wurtzite-type AlN with gadolinium substituted on 8.33% of the cation sites, film orientation (0001), +3% biaxial strain, Al₄₄Gd₄N₄₈ simulation cell, one quasi-random structure | DFT (r2SCAN) (remark: the same calculation in r2SCAN+rVV10 missed its lab check) | piezoelectric coupling coefficient kt^2 15.5 %
wurtzite-type BeO with zinc substituted on 33.3% of the cation sites, fully relaxed Be₃₂Zn₁₆O₄₈ supercell, one special quasi-random structure | hybrid DFT (HSE06) (remark: not checked against measurements) | piezoelectric coupling coefficient kt^2 1.0 %